Computed values

Task: estimate the HSE06+D3(BJ) result for GeAsSe in #52.
Answer: calculated bandgap energy 2.36 eV

Task: estimate the MACE-MPA-0+D3(BJ) (machine-learned potential) result for CdHgZn5Te7 in #160.
Answer: isotropic shear modulus μ (Hill approximation) 16.69 GPa, polycrystalline Young's modulus (Hill) 44.91 GPa, elastic stiffness coefficient c11 75.62 GPa, elastic stiffness coefficient c12 36.54 GPa, elastic stiffness coefficient c13 31.12 GPa and elastic stiffness coefficient c33 86.08 GPa